compound & method & remark & standard deviation of the ε(+2/0) transition level across defect sites [eV] & standard deviation of the (+2/0) charge transition level over sites, after any downhill hop in each charge state [eV] \\
\hline
O vacancy binding two H atoms in amorphous In-Zn-O (In:Zn = 5:1) & HISS & a learned potential made the glass; not checked against measurements & 0.17 & 0.16 \\